First-principles data

| Compound | System | Functional | Remark | Lowest-formation-energy charge state across the whole amorphous InGa3Zn2O8 band gap [e] |
|---|---|---|---|---|
| O vacancy near the amorphous HfO2/amorphous InGa3Zn2O8 interface | 2.5 Å from interface 1 in a-InGa3Zn2O8, coordinated by 2 Ga and 1 In | r2SCAN | one site in one model; shallow levels aren't counted; includes a wider rearrangement of the stack; a lower structure may be missing | 2 |
| Ti on Ga's site near the interface of amorphous Al2O3 on amorphous InGa3Zn2O8 | 2.2 Å into the amorphous InGa3Zn2O8 from interface 1 | HSE06 | one site in one model; shallow levels aren't counted | 1 |